Simulation summary

compound; system; functional; remark; minimum Ru–Al separation [Å]; minimum Ru–Cu separation [Å]; GB expansion along the plane normal, referenced to the clean GB [Å]
Ru on the Cu site at the (112)[1-10] symmetric tilt grain boundary of θ-CuAl₂; areal solute density 1.21 atoms/nm²; r2SCAN; "may include another fault beside the boundary; a lower structure may exist"; 2.47; 2.61; 0.02